DFT results

compound & space group & system & functional & remark & result \\
\hline
Au2 Sr1 & #191 & Auᵢ[0], supercell of 36 atoms & DFT-PBE & - & density of states within about 0.4 eV of the Fermi level 0.321 states/eV per atom \\
ordered In₀.₄Ga₀.₆As(11-20) & #160 & thickness t = 6.2 Å & DFT-PBE & - & ionization potential 4.83 eV \\
ordered Hf₀.₅Zr₀.₅GeO₄ & #82 & Vac(Ge)[0] (site 1 of 2), supercell of 24 atoms & DFT (r2SCAN) & - & net spin moment of the cell 4 μB; largest spin moment on one atom 0.758 μB \\
Cu1 Os1 Zr2 & #123 & Zr(Cu)[0], supercell of 32 atoms & DFT-PBE & - & mean outward shift of the defect site's first shell of neighbours 0.054 Å; largest shift of a host atom 0.054 Å \\
Si1 V1 Zr1(100) & #129 & thickness t = 7.4 Å & DFT-PBE & - & work function 3.91 eV \\
Mg2MoN2Cl & P-6m2 & - & DFT-PBEsol & - & lattice constant a 3.066 Å; lattice constant c 9.625 Å \\
ordered MoS₁.₅Te₀.₅ & #8 & - & GLLB-SC & - & hole mass (harmonic mean over directions) 1.029 m_e \\
CsAuBr₃ perovskite(100) & #139 & thickness t = 4.0 Å & DFT-PBE & - & surface energy 0.09 J/m2 \\
ordered Sn₀.₂₅Si₀.₇₅C(11-20) & #156 & thickness t = 6.4 Å & DFT (LDA) & doubtful: it includes the strain energy of another functional's geometry & surface energy 2.44 J/m2 \\
vulcanite CuTe & #59 & - & r2SCAN+D3(BJ) & - & density of states within about 0.2 eV of the Fermi level 0.326 states/eV per atom; mean Fermi velocity 7.633 10⁵ m/s \\
C4 Co1 Sc3(100) & #71 & thickness t = 8.5 Å & DFT-PBEsol & - & work function 3.94 eV \\
Co2 Ni1 Si6(100) & #139 & thickness t = 3.8 Å & DFT-PBE & - & work function 4.72 eV \\